{"compound": "Hf2ZrInC", "space_group": "P4/mmm", "method": "PET-OMat-S (machine-learned potential)", "lowest Γ-point phonon frequency excluding acoustic modes (imaginary reported as negative) [cm^-1]": 120.1}
{"compound": "CaBr2", "space_group": "R-3m, #166", "method": "HSE06+BSE", "optical gap (lowest bright exciton) [eV]": 5.336, "BSE refractive index at 589 nm": 1.935}